Compound	Case	Method	Remark	Zr 3d5/2 binding energy shift relative to the substrate peak [eV]
bare monoclinic ZrO2(-111)	surface Zr atom (bonded to H and 6 O; 0.9 Å below the adsorbate-free surface's top heavy atom; one of 2 alike) beside intact adsorbed SiH4, coverage 0.75 per nm²	PBEsol ΔSCF on r2SCAN+rVV10 geometries	its lab check passed, but had no case like this; at best metastable, as a reacted form is lower; less sure for a transition metal in a compound	-0.18